trigonal Hf4GeAs3 (space group P-3m1); r2SCAN; electrons per atom (filled shells, Hf 5d): 3.0; band centre from the Fermi level (filled shells, Hf 5d): -3.18 eV; electrons per atom (filled shells, Ge 4s): 1.3; band centre from the Fermi level (filled shells, Ge 4s): -9.26 eV; electrons per atom (filled shells, Ge 4p): 3.1; band centre from the Fermi level (filled shells, Ge 4p): -2.93 eV
RaGa2As2O7 (space group R32); r2SCAN; electrons per atom (filled shells, As 4p): 1.7; band centre from the valence band top (filled shells, As 4p): -3.37 eV; electrons per atom (filled shells, O 2p): 5.0; band centre from the valence band top (filled shells, O 2p): -2.61 eV
tetragonal MgV2Ir3 (space group P4/mmm); r2SCAN; electrons per atom (filled shells, V 3d): 3.8; band centre from the Fermi level (filled shells, V 3d): -2.56 eV; electrons per atom (filled shells, Ir 5d): 8.1; band centre from the Fermi level (filled shells, Ir 5d): -3.33 eV
triclinic C10H8CoN2O6V2 (space group P-1); r2SCAN+rVV10; electrons per atom (filled shells, N 2p): 3.4; band centre from the valence band top (filled shells, N 2p): -5.02 eV; electrons per atom (filled shells, H 1s): 0.7; band centre from the valence band top (filled shells, H 1s): -6.51 eV; electrons per atom (filled shells, Co 3d): 7.2; band centre from the valence band top (filled shells, Co 3d): -2.09 eV
orthorhombic Na2PdPtIn4 (space group Amm2); r2SCAN; electrons per atom (filled shells, Pd 4d): 9.4; band centre from the Fermi level (filled shells, Pd 4d): -3.04 eV; electrons per atom (filled shells, Pt 5d): 9.1; band centre from the Fermi level (filled shells, Pt 5d): -3.07 eV; electrons per atom (filled shells, In 5s): 1.2; band centre from the Fermi level (filled shells, In 5s): -5.57 eV
monoclinic Rb2PtI4Cl2 (space group C2/m); r2SCAN+rVV10; electrons per atom (filled shells, Cl 3p): 5.5; band centre from the valence band top (filled shells, Cl 3p): -2.69 eV
tetragonal Mn5GeB2 (space group I4/mcm); r2SCAN; electrons per atom (filled shells, B 2p): 2.8; band centre from the Fermi level (filled shells, B 2p): -4.53 eV
tetragonal ZrCu2Ge2 (space group I4/mmm); r2SCAN; electrons per atom (filled shells, Zr 4d): 3.2; band centre from the Fermi level (filled shells, Zr 4d): -2.68 eV; electrons per atom (filled shells, Cu 3d): 9.7; band centre from the Fermi level (filled shells, Cu 3d): -4.15 eV; electrons per atom (filled shells, Ge 4s): 1.4; band centre from the Fermi level (filled shells, Ge 4s): -10.19 eV
cubic Fe7RhN2 (space group Fm-3m); r2SCAN; electrons per atom (filled shells, Fe 3d): 6.6; band centre from the Fermi level (filled shells, Fe 3d): -2.97 eV; electrons per atom (filled shells, Rh 4d): 8.5; band centre from the Fermi level (filled shells, Rh 4d): -2.48 eV; electrons per atom (filled shells, N 2p): 4.4; band centre from the Fermi level (filled shells, N 2p): -6.71 eV
tetragonal Tl2TeI2Cl4 (space group I4/m); r2SCAN+rVV10; electrons per atom (filled shells, Tl 6s): 2.0; band centre from the valence band top (filled shells, Tl 6s): -3.77 eV; electrons per atom (filled shells, Tl 6p): 0.8; electrons per atom (filled shells, Te 5s): 2.0; band centre from the valence band top (filled shells, Te 5s): -10.93 eV; electrons per atom (filled shells, Te 5p): 2.8
tetragonal NbV2Ga2 (space group P4/mbm); r2SCAN; electrons per atom (filled shells, Ga 4p): 2.4; band centre from the Fermi level (filled shells, Ga 4p): -3.01 eV
tetragonal Sr2NbVO6 (space group I4/m); r2SCAN+U; electrons per atom (filled shells, Nb 4d): 2.6; band centre from the valence band top (filled shells, Nb 4d): -5.43 eV; electrons per atom (filled shells, V 3d): 3.1; band centre from the valence band top (filled shells, V 3d): -2.48 eV; electrons per atom (filled shells, O 2p): 5.1; band centre from the valence band top (filled shells, O 2p): -3.96 eV
tetragonal BaMg2IrIn (space group P4/mmm); r2SCAN; electrons per atom (filled shells, Ba 5p): 6.0; band centre from the Fermi level (filled shells, Ba 5p): -14.42 eV; electrons per atom (filled shells, Ir 5d): 8.6; band centre from the Fermi level (filled shells, Ir 5d): -2.55 eV; electrons per atom (filled shells, In 5s): 1.5; band centre from the Fermi level (filled shells, In 5s): -5.66 eV
trigonal KPtAgH6 (space group P312); r2SCAN; electrons per atom (filled shells, H 1s): 1.3; band centre from the valence band top (filled shells, H 1s): -3.71 eV
orthorhombic ordered YGa0.5Al1.5 (space group Pmm2); r2SCAN; electrons per atom (filled shells, Y 4d): 2.3; band centre from the Fermi level (filled shells, Y 4d): -2.10 eV; electrons per atom (filled shells, Ga 4s): 1.0; band centre from the Fermi level (filled shells, Ga 4s): -7.21 eV; electrons per atom (filled shells, Ga 4p): 2.3; band centre from the Fermi level (filled shells, Ga 4p): -2.89 eV
trigonal Ti3CNS (space group P-3m1); r2SCAN; electrons per atom (filled shells, S 3p): 4.6; band centre from the Fermi level (filled shells, S 3p): -5.37 eV
orthorhombic NaHgAuS2 (space group Pccm); r2SCAN+rVV10; electrons per atom (filled shells, Hg 5d): 10; band centre from the valence band top (filled shells, Hg 5d): -6.31 eV; electrons per atom (filled shells, Au 5d): 9.5; band centre from the valence band top (filled shells, Au 5d): -3.31 eV; electrons per atom (filled shells, S 3p): 4.9; band centre from the valence band top (filled shells, S 3p): -2.50 eV
LiCa2Pd3 (space group R-3m); r2SCAN; electrons per atom (filled shells, Pd 4d): 9.6; band centre from the Fermi level (filled shells, Pd 4d): -2.80 eV
ZnGa6Sn (space group P4/mmm); r2SCAN; electrons per atom (filled shells, Zn 3d): 10; band centre from the Fermi level (filled shells, Zn 3d): -7.79 eV; electrons per atom (filled shells, Ga 4s): 1.3; band centre from the Fermi level (filled shells, Ga 4s): -5.29 eV; electrons per atom (filled shells, Ga 4p): 1.9; band centre from the Fermi level (filled shells, Ga 4p): -4.39 eV
CsPbPS4 (space group Pnma); r2SCAN+rVV10; electrons per atom (filled shells, S 3p): 4.7; band centre from the valence band top (filled shells, S 3p): -1.98 eV
tetragonal ScPt5Ge (space group P4/mmm); r2SCAN; electrons per atom (filled shells, Sc 3d): 1.8; band centre from the Fermi level (filled shells, Sc 3d): -2.99 eV; electrons per atom (filled shells, Pt 5d): 9.0; band centre from the Fermi level (filled shells, Pt 5d): -3.25 eV; electrons per atom (filled shells, Ge 4s): 1.4; band centre from the Fermi level (filled shells, Ge 4s): -9.85 eV
hexagonal La2Mg3Zn3Ge3 (space group P-62m); r2SCAN; electrons per atom (filled shells, Ge 4s): 1.5; band centre from the Fermi level (filled shells, Ge 4s): -8.93 eV; electrons per atom (filled shells, Ge 4p): 3.8; band centre from the Fermi level (filled shells, Ge 4p): -2.72 eV
GaAlCrF6 (space group C2); r2SCAN+U; electrons per atom (filled shells, Ga 4s): 1.9; band centre from the valence band top (filled shells, Ga 4s): -2.99 eV; electrons per atom (filled shells, Ga 4p): 0.4; band centre from the valence band top (filled shells, Ga 4p): -6.00 eV; electrons per atom (filled shells, Al 3p): 0.5; band centre from the valence band top (filled shells, Al 3p): -7.13 eV
GePSe (space group Pnna); r2SCAN+rVV10; electrons per atom (filled shells, Ge 4s): 1.3; band centre from the valence band top (filled shells, Ge 4s): -9.27 eV; electrons per atom (filled shells, Ge 4p): 2.3; electrons per atom (filled shells, P 3p): 3.4; band centre from the valence band top (filled shells, P 3p): -3.07 eV; electrons per atom (filled shells, Se 4p): 4.3
tetragonal Rh4ZnIn3 (space group P4/mmm); r2SCAN; electrons per atom (filled shells, Rh 4d): 8.6; band centre from the Fermi level (filled shells, Rh 4d): -2.41 eV; electrons per atom (filled shells, Zn 3d): 10; band centre from the Fermi level (filled shells, Zn 3d): -7.06 eV; electrons per atom (filled shells, In 5s): 1.0; band centre from the Fermi level (filled shells, In 5s): -6.97 eV
orthorhombic Cu2O3 (space group Cmmm); r2SCAN; electrons per atom (filled shells, Cu 3d): 9.0; band centre from the Fermi level (filled shells, Cu 3d): -3.52 eV; electrons per atom (filled shells, O 2p): 4.9; band centre from the Fermi level (filled shells, O 2p): -3.76 eV
cubic Rb2MnInBr6 (space group Fm-3m); r2SCAN+U+rVV10; electrons per atom (filled shells, In 5p): 1.3; electrons per atom (filled shells, Br 4p): 5.6; band centre from the Fermi level (filled shells, Br 4p): -3.65 eV
C14 Laves phase ThMn2 (space group P63/mmc); r2SCAN; electrons per atom (filled shells, Th 6d): 3.4; band centre from the Fermi level (filled shells, Th 6d): -1.98 eV; electrons per atom (filled shells, Th 5f): 0.5; band centre from the Fermi level (filled shells, Th 5f): -1.22 eV; electrons per atom (filled shells, Mn 3d): 5.5; band centre from the Fermi level (filled shells, Mn 3d): -3.16 eV
trigonal Ta3C2 (space group P-3m1); r2SCAN; electrons per atom (filled shells, Ta 5d): 3.8; band centre from the Fermi level (filled shells, Ta 5d): -3.58 eV; electrons per atom (filled shells, C 2p): 3.3; band centre from the Fermi level (filled shells, C 2p): -5.05 eV
hexagonal La3CoGa3Ge2 (space group P-62m); r2SCAN; electrons per atom (filled shells, Ge 4p): 2.8; band centre from the Fermi level (filled shells, Ge 4p): -2.05 eV
Zr2CoGa2 (space group C2/m); r2SCAN; electrons per atom (filled shells, Ga 4p): 2.5; band centre from the Fermi level (filled shells, Ga 4p): -2.51 eV
cubic Pt4AgBi (space group F-43m); r2SCAN; electrons per atom (filled shells, Pt 5d): 9.0; band centre from the Fermi level (filled shells, Pt 5d): -3.17 eV; electrons per atom (filled shells, Ag 4d): 9.9; band centre from the Fermi level (filled shells, Ag 4d): -4.25 eV; electrons per atom (filled shells, Bi 6s): 2.0; band centre from the Fermi level (filled shells, Bi 6s): -10.89 eV